## Sn2ZnO2Cl2 (C2/m)
r2SCAN+rVV10 results
lowest optical phonon at the zone centre (negative if imaginary): 83.59 cm⁻¹

## LiVCoAl (F-43m), -1.2% biaxial strain in the (001) plane
PET-OMat-S (machine-learned potential) results
lowest optical phonon at the zone centre (negative if imaginary): 233.7 cm⁻¹